{"formula": "Si2H6 on hydroxylated wurtzite-phase ZnO(0001) carrying 5.6 μ-OH groups per nm²", "case": "intact molecule, surface coverage 0.92 nm^-2", "xc": "r2SCAN+rVV10", "remark": "the slab has an unscreened polarization field; at best metastable, as a reacted form is lower in r2SCAN+rVV10; a bond of the surface opens", "minimum Si-O distance between adsorbate Si and surface O [Å]": 1.69, "largest adsorption-induced change in Si-H bond length [Å]": 0.159, "largest change in d(Si–Si) from the free to the adsorbed molecule [Å]": 0.130}